DFT results

Compound; Symmetry; Method; Result; experimental value
tetragonal Li₂PdF₄; I4/mmm; DFT (r2SCAN); "maximum magnetic moment on an individual atom 1.24 μ_B; saturation magnetization 0.00 T; energy of the lowest non-ferromagnetic order relative to the ferromagnetic state -347 meV per magnetic atom"; -
LiNi3O6; R3; r²SCAN+U; atomic volume 8.7 Å³ per atom; -
cubic KTO; -; DFT (r2SCAN); "density 7.01 g/cm3; energy relative to competing phases -97 meV atom⁻¹; energy of cohesion 6.39 eV per atom"; density = 7.022 g/cm³ (cubic perovskite, calculated from crystal structure)
CrZrOF5; Cmcm; DFT (PBE); calculated Eg^dir 0.84 eV; -
triclinic Na₃CuFe₄O₈; P1; DFT (r2SCAN); ΔHf -1.63 eV per atom; -
LaPdSi; P4/nmm; DFT (r2SCAN); "density 6.89 g/cm3; energy relative to competing phases 161 meV atom⁻¹; energy of cohesion 5.07 eV per atom; density of states at the Fermi energy 0.93 per eV per atom"; -
ZnPt(CN)3; C2/m; DFT (r2SCAN); net magnetization 0.00 μ_B/atom; -
orthorhombic VRu; Pmma; DFT (r2SCAN); "density 9.40 g/cm3; energy relative to competing phases 6 meV atom⁻¹; energy of cohesion 5.81 eV per atom; density of states at the Fermi energy 0.44 per eV per atom"; -
Mn3FeCrS5; C2221; r²SCAN+rVV10; net magnetization 0.00 μ_B/atom; -
hexagonal Zr₄AsTe₃; P6̄m2; DFT (r2SCAN); "maximum magnetic moment on an individual atom 0.10 μ_B; saturation magnetization 0.03 T; absolute spin polarisation at the Fermi level 59 %; energy of the lowest non-ferromagnetic order relative to the ferromagnetic state 10 meV per magnetic atom"; -
Na2Sr2(O2)3; I213; hybrid DFT (HSE06); calculated Eg^dir 5.20 eV; -
Zr3TiNi2; Fmm2; DFT (PBE); atomic volume 17.6 Å³ per atom; -